First-principles data

Task: estimate the DFT (r2SCAN) result for N substituting for O in K2NbRuO6 (Fm-3m) (1 in 24).
Answer: electronic DOS in a window of about ±0.4 eV centered on the Fermi energy 0.429 states/eV per atom

Task: estimate the DFT (PBEsol) result for V substituting for Si in Cs2CoSiO4 (Cmc21) (1 in 4).
Answer: M$_{tot}$ per cell 11 Bohr magnetons and largest local magnetic moment (spin contribution) 2.325 Bohr magnetons

Q: What does MACE-MPA-0 (machine-learned potential) give for the (11-20) surface of K2Pb2AsSb (P3m1) (8.8 Å film)?
A: The surface energy per unit area is 0.35 J/m².

Task: estimate the DFT (PBEsol) result for a Cu-for-Zr substitution in scheelite-type zirconium orthosilicate (1/8 substitution).
Answer: M$_{tot}$ per cell 3 Bohr magnetons and largest local magnetic moment (spin contribution) 0.892 Bohr magnetons